| compound | symmetry | experiment | theory | result |
|---|---|---|---|---|
| rhombohedral Cs2CdGeI6 | R3m, No. 160 | - | DFT-r2SCAN | E_f -1.02 eV/atom |
| tetragonal Fr2NiPdF6 | P4/mmm, No. 123 | - | r2SCAN+U | E_f -2.29 eV/atom |
| orthorhombic Bi2Se2S | Cmc21, No. 36 | - | the learned potential PET-MAD, at its own relaxed structure and not DFT's | MLIP equilibrium volume V0 32.00 Å³ per atom; formation energy (MLIP relaxation, no DFT) -0.329 eV/atom; distance to the convex hull for the structure optimised solely with a machine-learnt potential 106 meV atom⁻¹ |
| orthorhombic Al3PS3 | Pmn21, No. 31 | - | r2SCAN+rVV10 | E_f -1.08 eV/atom |
| monoclinic Sb2S3 | P21/m, No. 11 | Sb2S3 (orthorhombic, Pnma): band gap 1.7 eV (300 K) | r2SCAN+rVV10 | calculated band gap 1.26 eV |
| tetragonal NbSiSb | P4/nmm, No. 129 | - | DFT-r2SCAN | E_f -0.46 eV/atom |
| tetragonal Cs2TlBiBr6 | I4/m, No. 87 | - | r2SCAN+rVV10 | volume per atom 40.2 Å³ per atom |
| cubic Na2LiN | Fm-3m, No. 225 | - | DFT-HSE06 | calculated lowest direct bandgap 1.23 eV |